Computed values

Calculations on an In atom (bonded to 6 O; 3.87 Å from the defect) at an O vacancy holding two H (charge 0; as two H on metals; the missing O was bonded to 1 Ga and 3 Zn; nearest metals Ga at 1.8 Å, Zn at 2.0 Å, Zn at 2.2 Å, Zn at 2.2 Å and Ga at 3.0 Å) in amorphous mixed oxide of indium, gallium and zinc in the atomic proportions 1:3:2 with HSE06 on r²SCAN geometries (remark: such values missed their lab check, which had only other elements; a learned potential made the glass; the sign means little, as η is near 1) yield a ¹¹⁵In quadrupolar coupling constant C_Q of 187 MHz.
With rev-vdW-DF2, we obtain for gaseous Zn2Cl4, the dimer of ZnCl2 (from the crystal with space group P42/nmc, 2 formula units per primitive cell) a permanent electric dipole moment (μ) of 0.00 D and a smallest harmonic vibrational wavenumber ν̃_min of 25 cm-1.
With r²SCAN on r²SCAN+rVV10 geometries, we obtain for a Cl atom (bonded to Si; one of 2 alike) of intact adsorbed Si2Cl6 on bare Mo(110) surface (adsorbate coverage of 0.89 per nm²) (remark: at best metastable, as a reacted form is lower; a charge-transfer final state, so the main line may lie higher) a final-state Bader charge of Cl, including the core-hole charge of -0.10 e and a ΔN$_{Bader}$ of the adsorbate (core-hole state minus ground state, overestimates charge transfer) of 0.91.
Calculations on the gas-phase dissociative electron attachment e⁻ + TaMeCl2 → TaCl2 + CH3⁻ with CCSD(T)//ωB97X-D3(BJ) (remark: not checked against measurements; a ground state's spin is unsure) yield a thermodynamic energy threshold E$_{thr}$ at 0 K of 2.91 eV.
With rev-vdW-DF2, we obtain for In on Ge's site in free-standing monolayer GeS (puckered) (remark: a lower bound, as the guest's own compounds aren't counted; not checked against measurements) a formation energy of the neutral defect (Ge-rich, In from solid In) of 0.31 eV and a formation energy of the neutral defect (S-rich, In from solid In) of -0.15 eV.
Calculations on orthorhombic V$_3$GeC (space group #63) (relaxed using the r2SCAN functional, a the shortest axis and b the longest) with r²SCAN + spin-orbit coupling + Boltzmann transport with a constant relaxation time (remark: the same calculation in r2SCAN missed its lab check on Hall coefficients for a constant mean free path; so anisotropic that a polycrystal's value can lie far from the mean) yield an ordinary Hall effect (OHE) coefficient in a weak a-axis magnetic field at 295 K (negative for electrons) of -1.62 ×10⁻¹⁰ m³/C, a normal Hall coefficient at 295 K (low field along b, negative for n-type conduction) of -0.502 ×10⁻¹⁰ m³/C, a low-field ordinary Hall coefficient R$_H$ at 295 K for B ∥ c of -8.03 ×10⁻¹⁰ m³/C and a directionally averaged low-field Hall coefficient R$_0$ at T = 295 K of -3.38 ×10⁻¹⁰ m³/C.
With r²SCAN+rVV10, we obtain for a polar o-phase (Pca21) Hf$_{0.5}$Zr$_{0.5}$O$_2$ (101) film with 4 layers of metal ions and vacuum on both sides (polar axis along c, alternating Hf and Zr planes, 1 OH⁻ adsorbed on the positive surface and 1 H⁺ on the negative surface per 37 Å² cell) (remark: not checked against measurements) a γ$_{surf}$ (mean of both faces, relative to the crystal and free H2O at 0 K) of 1.46 J/m^2, an energy measured from the monoclinic (P21/c) bulk and a reservoir of free H$_2$O at 0 K of 876.8 meV per cation, an E(parent bulk) − E(monoclinic P21/c bulk) of 38.7 meV per cation and an E$_{ads}$ per charge pair put on the faces of the bare film by taking up H$_2$O (negative if favourable) of -2.819 eV.
With ωB97M-V//ωB97X-D3(BJ), we obtain for the gas-phase abstraction pathway from RhCl(PF3)2 + H to Rh(PF3)2 + HCl (remark: this method missed its lab check on activation energies; the saddle lies below the separated products; part of the path wasn't followed, so the barrier may be higher) a transition-state enthalpy at 298 K (relative to the separated reactants, doublet path) of -125.7 kJ/mol.
With HSE06-D3(BJ)//r²SCAN+rVV10, we obtain for the reaction B2H6(g) → BH3* + BH3(g) (dissociative adsorption; one BH3 stays on the C atom) at the two atoms of one dimer (bare Si and bare C) on otherwise H-covered Si(001)-2×1 (2.36 nm² cell) (remark: not checked against measurements) an E$_{ads}$ before reaction (negative = bound) of -0.33 eV.
Calculations on a substitutional Cu impurity at the In site in c-indium(III) oxide (In site with S$_6$ symmetry, charge state +2, free-carrier scattering neglected) with r²SCAN + T-matrix and Boltzmann transport (remark: this method missed its lab check on dopants that give free carriers; the defect's scattering is probably a little low; sensitive to a small gap between the defect's levels) yield a critical defect concentration for a 10% drop in κ$_L$ at 300 K of 1e+20 per cm³.
Calculations on trifluoroacetylacetone (enol) adsorbed on amorphous SiO2 with 4.1 OH per nm² (molecular adsorption, coverage 0.69 nm⁻²) with r²SCAN+rVV10 (remark: one small patch, and a learned potential made the glass; the surface is metastable, as it has a lower form) yield a shortest O-H···O hydrogen bond length, from surface H to acceptor O of 1.82 Å.
With scalar-relativistic PBE0, we obtain for the H–He pair (neutral atoms, isolated) (state: lowest found, energy reference: free atoms) (remark: not checked against measurements) an interaction energy at a separation of 1.2 Å of 1.068 eV, an interaction energy at a separation of 1.3 Å of 0.800 eV, an interaction energy at a separation of 1.4 Å of 0.597 eV, an interaction energy at a separation of 1.5 Å of 0.443 eV, an interaction energy at a separation of 1.6 Å of 0.327 eV and an interaction energy at a separation of 1.8 Å of 0.175 eV.